formula	symmetry	functional	result
orthorhombic Rb2BaIrO5	Immm	DFT (r2SCAN)	separation of the two highest valence bands in the VBM spin channel 0.15 eV
orthorhombic tetrafluoroammonium tetrafluoroborate	Pbcm	r²SCAN+rVV10	avg. Bader vol. (B) 1.0 Å^3; avg. Bader vol. (N) 3.3 Å^3; avg. Bader vol. (F) 13.9 Å^3